- the aqueous cleavage of the Si-Si bond of SiF3-SiH2F (a cluster model of silicon) by OH⁻, 3 further explicit waters, etchant at 1 mol/L, associative path: r2SCAN-D4/SMD//B3LYP-D4 (remark: this method missed its lab check) free energy of intermediate 1 (adduct) at 25 °C with respect to the separated reactants -84.6 kJ mol⁻¹, Gibbs energy change from the separated reactants to transition state 2 (Si–Si bond scission) at 25 °C -7.8 kJ mol⁻¹, G(INT2) − G(separated reactants) at 25 °C (bond broken, new group on the center) -25.1 kJ mol⁻¹, free energy of the third transition state (2 hydrogen transfers) relative to the isolated reactants at 25 °C -27.2 kJ mol⁻¹, G_rel of the product complex (25 °C, reference: infinitely separated reactants) -194.7 kJ mol⁻¹
- a Si dangling bond (backed by three Si) with added F near the interface of SiO2 on Si0.75Ge0.25(001) strained to Si, 0.8 Å into the Si0.75Ge0.25 from interface 2: HSE06 (remark: one site in one model; shallow levels aren't counted; a lower structure may be missing) equilibrium defect charge state across the full band gap of Si0.75Ge0.25 0.00 e
- lone gallium atom on a free-standing one-layer 1T-HfS2 membrane with two S vacancies, one in each face and as near each other as possible: RPBE on r2SCAN+rVV10 geometries (remark: not checked against measurements; may not be converged; assumes that the spin changes freely) barrier to cross the sheet from its most stable binding site 0.85 eV
- homogeneous gas reaction HfI4 + SiF2 → Hf(SiF2I)I3 (bond insertion): ωB97M-V//ωB97X-D3(BJ) (remark: this method missed its lab check on transition metals' reaction enthalpies; the bond is only partly broken in the product) ΔH_rxn at 298 K -30.5 kJ mol⁻¹, ΔrG(100 °C, 1 bar) 26.1 kJ mol⁻¹, ΔrG(200 °C, 1 bar) 41.9 kJ mol⁻¹, ΔrG(300 °C, 1 bar) 57.5 kJ mol⁻¹, ΔrG(400 °C, 1 bar) 73.1 kJ mol⁻¹
- HfSiO4 in I41/amd, defect pair of N replacing O and N replacing O, charge +1, spin 1/2, about C1 symmetry, nucleus: Si with 3 O at 1.60 to 1.61 Å and 1 N at 1.78 Å, 1.78 Å from the atom with the most spin: HSE06 (remark: a lower, rearranged state exists; the isotropic part lacks core polarization) ²⁹Si HFC Axx (principal value of smallest magnitude) 20.6 MHz, ²⁹Si hyperfine parameter A2 (principal values ordered by magnitude) 22.6 MHz, largest-magnitude principal value of the ²⁹Si hyperfine tensor 22.8 MHz
- amorphous SiO2 surface carrying 4.1 × 10¹⁴ OH/cm², band of the torsion of OH bonded to Si (one mode per cell) at the reacting site before the step O-H* + O-Ru(EtCp)* → (O)2Ru* + EtCpH (earlier: Ru(EtCp)(dmpd) binds at O-H and loses dmpd as Hdmpd; dmpd = 2,4-dimethylpentadienyl), cell covering 1.5 square nanometres: PBEsol (remark: not checked against measurements; one small patch, and a learned potential made the glass; rough, from few k-points) IR band intensity per simulation cell (sum over both field directions parallel to the surface) 120 km/mol
- amorphous 5:1:3 indium-gallium-zinc oxide, O atom (neighbours In at 2.14 Å (which has 6 O), In at 2.17 Å (5 O), In at 2.20 Å (6 O), Zn at 2.38 Å (5 O); 2.68 Å from the defect) at interstitial H (charge -1; as H on metal; nearest metals Zn at 1.7 Å, In at 1.9 Å, Zn at 2.6 Å, In at 3.2 Å and In at 3.3 Å): r2SCAN ΔSCF (remark: not checked against measurements; a learned potential made the glass; usually not the lowest form at this charge; includes a lasting rearrangement of the glass; without the cell's charged background, about 0.2 eV higher per unit of positive charge) XPS chemical shift ΔEb of the O 1s level relative to its mean in the defect-free film -0.77 eV
- a single Y adatom on W(110): r2SCAN+rVV10 minimum adatom–W distance at the TS of the lowest-barrier hop 2.80 Å, height above the topmost atom of the clean surface at the saddle point of the lowest-barrier hop 2.37 Å, Bader partial charge at the lowest-barrier hop's transition state 1.29 e, magnitude of the adatom's Hirshfeld magnetic moment (spin only) at the easiest hop's transition state 0.00 Bohr magnetons
- one V atom adsorbed on O-covered TiN(111) (1 ML O at the positions of the next N plane): rev-vdW-DF2 (remark: the same calculation in r2SCAN+rVV10 missed its lab check on barriers; functionals disagree on its spin; an idealized termination) Ea for hopping along the fast-diffusion direction 1.027 eV
- SiO2 on Si(001), Si dangling bond (backed by three Si, a centre of the Pb family) near the interface, 0.9 Å into the Si from interface 1, total charge -1, reaction: Si-H + H in a bond of the channel → bare Si + H2: r2SCAN (remark: one path at one site in one model; the bonds that change differ from those named; the reactants have a lower arrangement; the same calculation in HSE06 missed its lab check) energy of the initial state relative to the neutral dangling bond alone, H2 in the gas and an electron at the conduction edge of Si 0.19 eV
- vacancy of oxygen at the 180-degree domain wall on (010) in polar orthorhombic (Pca21) Hf0.5Zr0.5O2, with the tetragonal pattern kept and the polar layers in register, cations ordered in planes that alternate along c, at -1% biaxial strain across the polar axis, charge 0, defect at (0.25, 0.75, 0.25) of the non-polar parent's cell, 3-fold O site, one defect per 53 Å² of wall, wall moving with oxygen staying in its cation tetrahedron: r2SCAN+rVV10 (remark: not checked against measurements; the wall slides freely from some places) overall barrier to wall passage through the defect, lower-barrier direction 0.228 eV, overall barrier to wall passage through the defect, higher-barrier direction 0.261 eV
- bare GaAs(110) surface, reaction In(CH3)3(g) → In(CH3)2* + CH3* (dissociative adsorption; In(CH3)2 goes to the As atom and CH3 to the Ga atom) at two bonded surface atoms (bare Ga and bare As), cell cross-section 1.35 nm² parallel to the surface: r2SCAN+rVV10 ΔE_ZPE of adsorption, prior to reaction 0.04 eV, ΔZPE of reaction (separated reactants → product) 0.06 eV
- clean rutile GeO2(110), ordered monolayer of the phosphonic acid C4H11O3P (R-PO(OH)2 → RPO3H* + H*, R = butyl, H* on a surface anion): r2SCAN+rVV10 on rev-vdW-DF2 geometries (remark: not checked against measurements; sensitive to the slab's thickness; a small difference, which magnifies errors; at one density or more, not every molecule is bonded to the surface; at one density or more, protons moved, so the layer isn't quite the equation's product; at one density or more, a proton has passed between the heads, so the equation gives their average form) incremental reaction energy per added molecule (3.74 → 4.20 nm⁻², negative if exothermic) -1.5 eV
- bare β-Si3N4(10-10), Cl atom (in Cl2Si; bonded to Si; one of 2 alike) of reacted SiCl4 (split into Cl2Si (on N) and 2 × Cl (on Si)), coverage 0.76 per nm²: r2SCAN ΔSCF on r2SCAN+rVV10 geometries (remark: its lab check passed, but had no case like this; other products may be lower) binding energy Eb of the chlorine 2p3/2 level with respect to the vacuum level of the surface without adsorbates (calibrated to one measured line) 205.70 eV
- cubic Sc2O3 in Ia-3, Sr on Sc's site, on the 8a site with 6 O neighbours at a mean 2.12 Å: r2SCAN with HSE06 band edges (remark: this method missed its lab check) highest thermodynamically stable charge state 1 e
- ZrB2(11-20) surface in P6/mmm, AlB2-type structure, 15.8 Å thick slab, stepped surface, 5.49 × 7.10 Å cell, one of the two faces, Zr atom 0.78 Å below the topmost atom: r2SCAN partial charge from Bader analysis 1.74 e, closest Zr-B contact 2.582 Å